Calculated properties

| crystal | symmetry | system | theory | remark | result |
|---|---|---|---|---|---|
| a-InGaZnO4 | - | In atom (neighbours O at 2.12, 2.13, 2.18 and 2.24 Å; nearest metal Ga at 2.79 Å; 1.79 Å from the defect) with the most spin in its sphere at an O vacancy holding one H (charge 0; as H on metal; the missing O was bonded to 1 In, 1 Ga and 1 Zn; nearest metals Ga at 1.6 Å, In at 1.8 Å, Ga at 2.6 Å, Ga at 3.5 Å and Ga at 3.6 Å) | HSE06 on r2SCAN geometries | a learned potential made the glass; the structure isn't a minimum in HSE06; this form is never the stable one in HSE06 | l = 0 component of the spin population in the atom's PAW augmentation sphere 0.083 electrons; p-orbital spin population in the atom's PAW sphere 0.077 electrons; local d spin magnetization in the PAW sphere 0.013 electrons |
| tetragonal (P42/nmc) Hf0.5Zr0.5O2 co-doped with 6.25 at.% Lu and 6.25 at.% Ta (cation basis) | - | zero pressure, one Hf14Zr14Lu2Ta2O64 SQS | r2SCAN | not checked against measurements | pseudocubic lattice parameter, shortest axis 5.081 Å; intermediate-length cell edge in the pseudocubic setting 5.086 Å; longest pseudocubic axis 5.222 Å |
| gas-phase dissociative ionization e⁻ + SiCl2(thf) → SiCl(thf) + Cl⁺ + 2 e⁻ | - | thf: tetrahydrofuran | r2SCAN-D4//ωB97X-D3(BJ) | not checked against measurements | E_th (thermochemical, 0 K) 17.42 eV |
| aqueous SiF3-GeH3 | - | before any attack on the bond shown by the dash | ωB97M-V/SMD//B3LYP-D4 | - | Wiberg bond index of the Si–Ge bond to the leaving group 0.94; intrinsic atomic orbital (IAO) charge on the Si center 1.71 e; q_IAO(leaving Ge) 0.20 e; orbital energy of the HOMO -11.028 eV; lowest virtual orbital energy ε_L (possibly a diffuse state) 0.856 eV |
| hydrogen-containing 70° asymmetric GB with boundary planes (10 -6 -4 1) and (8 -6 -2 -9) in hcp ruthenium | - | lowest configuration found in the search, areal density 3.97 solute atoms/nm² | RPBE | not checked against measurements | segregation energy from its most stable site in bulk Ru, mean per solute atom (negative if bound) -0.33 eV |
| amorphous In-Ga-Zn oxide (In:Ga:Zn = 1:3:2) | - | Ga atom (bonded to 4 O at 1.81 to 1.90 Å) (the lower in coupling of 2 such), defect-free, quenched sample 2 | r2SCAN with semicore states | such values missed their lab check; a learned potential made the glass | ⁷¹Ga quadrupole coupling C_Q (eQV_zz/h) -12.0 MHz |
| a free-standing (100) film of 8 cation layers cut from tetragonal (P42/nmc) Hf0.5Zr0.5O2 | - | indexed on a 3.6 × 3.6 × 5.2 Å cell, Hf and Zr in alternate planes, with 2 × (O replaced by 2 F) on each face per 37 Å² cell | one-shot HSE06 on r2SCAN+rVV10 orbitals and geometries | not checked against measurements | bulk energy difference ΔE, parent phase minus monoclinic (P21/c) phase 125.5 meV per cation |
| monoclinic Tl4Ba | C2/m | r²SCAN geometry, b < c < a setting | HSE06 + Boltzmann transport with a constant mean free path | not checked against measurements | transverse orbital magnetoresistance ratio averaged over three axes for field times mean free path of 100 T nm 5.5 %; transverse orbital magnetoresistance ratio averaged over three axes for field times mean free path of 1000 T nm 120 %; orbital magnetoresistance with field parallel to current (average of three axes, B times mean free path = 100 T nm) 2.9 %; orbital magnetoresistance with field parallel to current (average of three axes, B times mean free path = 1000 T nm) 42 % |
| ordinary oxygen site in the vicinity of the interface of amorphous HfO2 on amorphous In2O3 | - | 1.3 Å into the amorphous In2O3 from interface 1, total charge +1, reaction: O-H → H on another O, sought towards the channel's middle | HSE06 + transition-state theory with a kT/h prefactor | one path at one site in one model; not checked against measurements | decadic logarithm of the ZPVE-corrected rate constant of the reverse reaction in s⁻¹ at 125 °C 7.8; decadic logarithm of the ZPVE-corrected rate constant of the reverse reaction in s⁻¹ at 400 °C 10.1 |
| reaction MoCp(CO)2(NO)* → MoCp(CO)2* + NO* on Mo(110) precovered with 1.1 (Cp) per nm² | - | supercell area of 1.75 nm² | RPBE//rev-vdW-DF2 | only an estimate, as no saddle converged; the clean surface's value is doubtful | coverage-induced shift of the transition-state energy from its clean-surface value, both relative to the gas phase -0.02 eV |
| gas-phase reaction Fe(CO)4(SMe2) → Fe(CO)3(SMe2) + CO | - | - | ωB97M-V//PBE0-D3(BJ) | this method missed its lab check; unsure, as CCSD(T) disagrees; a ground state's spin is unsure | DH_298 (bond dissociation enthalpy) 113.2 kJ/mol; ΔG (298 K, 1 bar) 54 kJ/mol; ΔG (500 K, 1 bar) 15 kJ/mol; ΔG (700 K, 1 bar) -24 kJ/mol |
| an isolated pair of neutral Al and Pt atoms | - | lowest electronic state found, head-on collision, by centre-of-mass energy | scalar-relativistic ωB97M-V | not checked against measurements | apsis of the collision at 300 eV 0.797 Å; apsis of the collision at 1000 eV 0.564 Å; apsis of the collision at 3000 eV 0.3928 Å |
| a-InGaZnO (In:Ga:Zn = 1:3:6) | - | Ga atom (neighbours O at 1.86, 1.93 and 1.94 Å; nearest metal Zn at 2.84 Å; 1.7 Å from the defect) with the most spin in its sphere at an O vacancy (charge +1; the missing O was bonded to 1 Ga and 3 Zn; nearest metals Ga at 1.7 Å, Zn at 2.1 Å, Zn at 2.4 Å, Zn at 2.7 Å and Zn at 3.3 Å) | r2SCAN | a learned potential made the glass; this form is never the stable one in HSE06 | l = 0 component of the spin population in the atom's PAW augmentation sphere 0.140 electrons; p-orbital spin population in the atom's PAW sphere 0.088 electrons; local d spin magnetization in the PAW sphere 0.005 electrons |
| gaseous CdH | - | name: cadmium monohydride | B2GP-PLYP-D3(BJ)//ωB97X-D3(BJ) | not checked against measurements | vertical IP 7.62 eV; adiabatic ionisation potential (AIP) 7.59 eV; vertical EA 0.80 eV; adiabatic EA 0.91 eV; vertical detachment energy of the anion 1.00 eV |
| amorphous SiO2 with 4.1 Si-CH3 groups/nm² | - | C atom (in a molecule with no bond to the surface; bonded to 3 C and Hf; one of 2 alike) of intact adsorbed Hf(MeCp)2Me(OMe), at a coverage of 0.69/nm² | HSE06 ΔSCF on r2SCAN+rVV10 geometries | not checked against measurements; one small patch, and a learned potential made the glass | core-level C 1s binding-energy shift (relative to C bonded to 3 C and Hf in gaseous Hf(MeCp)2Me(OMe)) -0.90 eV |
| polar orthorhombic (Pca21) HfO2 with Gd on 6.25% of the cation sites, Si on 3.12% of the cation sites and compensating vacancies on 1.56% of the O sites | - | stress-free, one quasi-random Hf29Gd2SiO63 cell | HSE06 | - | one third of the trace of the static dielectric tensor at fixed strain 21.5; ε_a at fixed strain (static, long axis) 18.5; static dielectric tensor component ε_22 at constant strain 22.9; static dielectric constant along the polar c axis at fixed strain 23.0 |